Computed values

| crystal | symmetry | theory | calculated band gap in mBJ [eV] | experiment |
|---|---|---|---|---|
| fluorite cadmium fluoride | Fm-3m, cubic | mBJ | 6.70 | band gap = 8.0 eV (approximate) |
| hexagonal NaBaBi | P-62m, hexagonal | mBJ | 1.19 | - |
| K2AuBi | Cmcm | mBJ | 1.71 | - |
| orthorhombic Cs3SrTlPb3 | Cmc2_1, orthorhombic | mBJ | 0.81 | - |